Calculated properties

RhIr2RuLa6 (space group R3), neutral antisite ruthenium on the iridium sublattice (next to 6 La and 1 Ru), 30-atom cell, chemical potentials of the pure elements by MACE-MPA-0 (machine-learned potential) → formation energy E_f 1.18 eV
SnPb3Se3Te (space group P4mm), neutral lead vacancy (site 2 of 3), 32-atom cell, chemical potentials of the pure elements by r2SCAN+rVV10+SOC (remark: doubtful: it includes the strain energy of another functional's geometry) → formation energy E_f 1.41 eV
Ga6Zr10N (space group P-31m) by BEEF-vdW (remark: doubtful: it includes the strain energy of another functional's geometry) → enthalpy of formation -0.69 eV/atom
Sn3GeSe4 (space group Pm), copper substitutional on germanium, substitution level 1/4 by rVV10 → unit cell dimension a 4.587 angstrom, cell parameter along the b axis 4.151 angstrom, unit-cell parameter c 11.66 angstrom, average distance from the impurity site to the 3 nearest atoms 2.396 angstrom, relative change in volume per atom -0.343 %